Computed values

We ran DD-RSH-CAM on Mn on Ti's site in cubic SrTiO3 [Pm-3m] (remark: this charge state isn't settled) and found that its nearest-neighbor Mn-O distance (charge state -3) is 2.09 Å and its Δr(Mn) from the lattice site, q = -3 is 0.00 Å.

We ran DD-RSH-CAM on Mn substituting for Zr (MnZr) in HfZrO4 [Cmmm] and found that its nearest-neighbor Mn-O distance (charge state +3) is 1.82 Å, its Δr(Mn) from the lattice site, q = +3 is 0.10 Å, its nearest-neighbor Mn-O distance (charge state +2) is 1.91 Å, its Δr(Mn) from the lattice site, q = +2 is 0.00 Å, its nearest-neighbor Mn-O distance (charge state +1) is 1.85 Å and its Δr(Mn) from the lattice site, q = +1 is 0.14 Å.